D022 Pd3In, Rh incorporated on the Pd sublattice (RhPd) (site 2 of 2), 1 in every 24 substituted
functional: optPBE-vdW
remark: doubtful: it includes the strain energy of another functional's geometry
ΔE_sub: 0.73 eV

Y4S3O4 (space group Amm2)
functional: MACE-MPA-0 (machine-learned potential)
formation enthalpy: -2.96 eV atom⁻¹

ordered Li3AcAs1.5P0.5 (space group Cm)
functional: r²SCAN
m_h* (harmonic average over directions): 0.396 m_e
Hill-averaged shear modulus G_H: 39.52 GPa
Hill-averaged Young's modulus: 94.51 GPa
mixing enthalpy with respect to P-3m1 Li3AcP2 and P-3m1 Li3AcAs2: 1.859 meV per atom
Hill-averaged Poisson ratio: 0.196
polycrystalline P-wave velocity: 4.503 km s⁻¹

TiTa2 (space group I4/mmm), (110) surface, 9.3 Å film
functional: vdW-DF-C09
work function φ: 4.34 eV

Co2Pt, (001) surface slab, thickness ~11 Å, Ni replacing the outermost Co atoms
functional: GGA-PBEsol
⟨d_NN⟩: 2.494 angstrom
thickness d from the bottommost to the topmost atom: 9.005 angstrom
substituent–host nearest-neighbor distance in the film: 2.451 angstrom

HfTiAuCu (space group P4mm), (110) surface, 4.6 Å film
functional: LDA
remark: doubtful
D(E) averaged from about 0.2 eV below to about 0.2 eV above E_F: 1.112 states/eV per atom

NbAgIn (space group Cmcm)
functional: r²SCAN
density: 9.265 g/cc
⟨d_NN⟩: 2.796 angstrom
mean Ag–neighbor distance (11 nearest neighbors): 2.962 angstrom

PtPdTeSe3(0 1 0) surface (space group Pc), film thickness 6.0 Å
functional: r²SCAN
work function φ: 4.65 eV

La2Au3Al4Ge (space group C222), Ga incorporated on the Al sublattice (GaAl) (site 3 of 3), 1 in every 12 substituted
functional: HSE06
D(E) averaged from about 0.4 eV below to about 0.4 eV above E_F: 0.316 states/eV per atom

RbNaCdO2, (001) surface slab, about 7 Å thick, orientation given in the ordered crystal's axes, with potassium in place of the outermost rubidium
functional: r²SCAN
VBM depth below vacuum: 4.06 eV

hafnium oxide(1 0 0) surface (space group Pbcn), film thickness 9.8 Å
functional: LDA
electron affinity χ: 3.70 eV
experiment: HfO2 (phase not stated): electron affinity = 2.5 eV

In6TaVO8 (space group Pmm2)
functional: r²SCAN
formation enthalpy: -1.71 eV atom⁻¹

TiNbSi (space group P-62m)
functional: GGA-PBEsol
formation enthalpy: -0.73 eV atom⁻¹

LaRuGe (space group P4/nmm), neutral H interstitial (H_i), supercell size: 24 atoms, reference: pure elements
functional: LDA
remark: doubtful: it includes the strain energy of another functional's geometry
defect formation enthalpy ΔH_f: -0.80 eV

Y4NbN5 (space group I4)
functional: HSE06
remark: doubtful: it includes the strain energy of another functional's geometry
formation enthalpy: -1.63 eV atom⁻¹

D019 Mn3Ga (space group P63/mmc), Fe incorporated on the Ga sublattice (FeGa), 1 in every 6 substituted
functional: HSE03
remark: not the ground state
D(E) averaged from about 0.4 eV below to about 0.4 eV above E_F: 0.426 states/eV per atom
spin polarization near the Fermi level: -35.43 %
net spin magnetic moment per cell: 74.6 Bohr magnetons
highest spin moment of any atom: 4.107 Bohr magnetons

Na2TcI6 (space group R-3), atomically thin sheet, 2 ML
functional: HSE06
D(E) averaged from about 0.2 eV below to about 0.2 eV above E_F: 0.587 states/eV per atom

ScTiSnN (space group P-3m1), neutral Sc-site vacancy (VSc), 32-atom supercell
functional: GGA-PBEsol
D(E) averaged from about 0.4 eV below to about 0.4 eV above E_F: 0.548 states/eV per atom

La2Pt2In(1 0 0) surface (space group P4/mbm), film thickness 7.8 Å
functional: GGA-PBEsol
work function φ: 2.73 eV

ordered Hf0.25Zr0.75S2, As incorporated on the S sublattice (AsS) (next to 3 Zr) in a sheet, 1 in every 24 substituted
functional: r²SCAN
length of lattice vector a: 7.344 angstrom
thickness d from the bottommost to the topmost atom: 3.115 angstrom
average distance from the impurity site to the 3 nearest atoms: 2.698 angstrom
areal strain based on area per atom: -0.322 %

Zr2Ta2WC5(1 0 0) surface (space group C2/m), film thickness 4.6 Å
functional: GGA-PBEsol
surface energy γ: 3.85 J/m^2

NH4At (space group P-43m)
functional: GGA-PBEsol
theoretical smallest valence-to-conduction band gap at the same k-point: 2.644 eV

Bi2Ge2O7(1 1 0) surface (space group C2/m), film thickness 17.0 Å
functional: HSE06
VBM depth below vacuum: 6.95 eV

Fr2Se (space group Fm-3m), (110) surface, 8.9 Å film
functional: HSEsol
VBM depth below vacuum: 3.49 eV